DFT results

DFT (r2SCAN) gives orthorhombic praseodymium gallate a mean phonon frequency (Pr) of 138 cm-1, a mean phonon frequency (Ga) of 242 cm-1 and a mean phonon frequency (O) of 415 cm-1. r2SCAN + spin-orbit coupling predicts that Hf3Ir5B2 (space group P4/mbm, no. 127) (remark: The undoped crystal's own electrons and holes change the coefficient by 10 μV/K or more up to 10²¹ per cm³ at 300 K, up to 10²¹ at 600 K and up to 10²¹ at 900 K, and the second set's often at heavier doping and lower temperature too. Those values, of which some even have their sign reversed, hang on the overlap, and on giving electrons and holes the same relaxation time. r2SCAN can close a real gap. HSE06 gives these bands no gap) has a undoped Seebeck coefficient (a, 300 K) of -35 μV/K, a undoped Seebeck coefficient (a, 600 K) of -62 μV/K, a undoped Seebeck coefficient (a, 900 K) of -75 μV/K, a undoped Seebeck coefficient (c, 300 K) of 1 μV/K, a undoped Seebeck coefficient (c, 600 K) of 0 μV/K and a undoped Seebeck coefficient (c, 900 K) of -2 μV/K. DFT (r2SCAN) gives Sc2IrO6 (space group P4_2/mnm, no. 136) a vibrational free energy (50 K) of 69 meV/atom, a vibrational free energy (100 K) of 68 meV/atom, a vibrational free energy (200 K) of 61 meV/atom, a vibrational free energy (298 K) of 46 meV/atom, a vibrational free energy (600 K) of -34 meV/atom and a vibrational free energy (1000 K) of -196 meV/atom. r2SCAN + spin-orbit coupling gives holes in Na5ReO6 (space group C2/m) (remark: The holes are so heavy that they may hop rather than move in bands, which the calculation assumes) a Seebeck coefficient at 600 K (doping 1e+18 per cm³) of 915 μV/K, a Seebeck coefficient at 600 K (doping 1e+19 per cm³) of 717 μV/K, a Seebeck coefficient at 600 K (doping 1e+20 per cm³) of 518 μV/K and a Seebeck coefficient at 600 K (doping 1e+21 per cm³) of 319 μV/K. r2SCAN+rVV10 predicts that Ba4BiAsO (space group I4mm, no. 107) has a vibrational free energy (50 K) of 18 meV/atom, a vibrational free energy (100 K) of 9 meV/atom, a vibrational free energy (200 K) of -23 meV/atom, a vibrational free energy (298 K) of -66 meV/atom, a vibrational free energy (600 K) of -244 meV/atom and a vibrational free energy (1000 K) of -539 meV/atom. DFT (r2SCAN) predicts that lanthanum gallate (space group Imma, no. 74) has an energy above hull of 0.0 meV/atom, a cohesive energy of 6.02 eV/atom and a density of 7.23 g/cm³. As measured, LaGaO3 (perovskite, Pnma) has a density of 7.208 g/cm³ (from unit-cell volume). DFT (r2SCAN) gives CuGeF5 (space group Immm, no. 71) (remark: has imaginary modes; may be too low, without LO-TO splitting) a highest phonon frequency of 656 cm-1. DFT (r2SCAN) gives SrMg3(CO3)4 (space group R32, no. 155) (remark: signs depend on the cell's orientation) an ions' part of the Pockels coefficient (r11) of -0.48 pm/V and an ions' part of the Pockels coefficient (r41) of 1.03 pm/V. DFT (r2SCAN) gives chromium dinitride (space group P-6m2, no. 187) (600 K) a lattice thermal conductivity (a) of 75 W/(m K), a lattice thermal conductivity (b) of 75 W/(m K) and a lattice thermal conductivity (c) of 100 W/(m K). DFT (r2SCAN) gives BiB2O4(OH) (space group P31) an electron Frohlich coupling of 4.09, an electron polaron binding of 230 meV, an electron polaron mass of 3.7 m_e, a hole Frohlich coupling of 6.28 and a mean longitudinal polar phonon of 53 meV. r2SCAN+rVV10 predicts that CsRbSnTeS2 (space group C2/m, no. 12) (300 K) has a median free path (heat carriers) of 6.4 nm, a median speed (heat carriers) of 1.6 km/s and a median lifetime (heat carriers) of 3.8 ps. r2SCAN+U predicts that Y2CoPdO6 (space group P2_1/c, no. 14) (300 K) has a median free path (heat carriers) of 33 nm, a median speed (heat carriers) of 3.1 km/s and a median lifetime (heat carriers) of 8.5 ps. r2SCAN+rVV10 predicts that InGeTe3 (space group R-3, no. 148) (300 K) has a frequency below which heat is carried in 100 nm grains (50%) of 34 cm-1 and a frequency below which heat is carried in 100 nm grains (90%) of 63 cm-1. r2SCAN + spin-orbit coupling gives mobile electrons in Y3AlO6 (space group Cmc2_1, no. 36) a highest power factor over relaxation time (300 K) of 12 ×10¹⁰ W/(m K² s), a highest power factor over relaxation time (600 K) of 22 ×10¹⁰ W/(m K² s) and a highest power factor over relaxation time (900 K) of 24 ×10¹⁰ W/(m K² s). DFT (r2SCAN) predicts that ReAlGe (space group I4mm, no. 107) (300 K) has a frequency below which heat is carried (50%) of 105 cm-1 and a frequency below which heat is carried (90%) of 155 cm-1. DFT (r2SCAN) predicts that AgCdGaTe3 (space group Cm, no. 8) has a band edge's slope at 300 K (conduction edge at a fixed lattice) of -0.10 meV/K, a band edge's zero point shift (conduction edge at a fixed lattice) of -11 meV and a band edge's shift at 300 K (conduction edge at a fixed lattice) of -36 meV.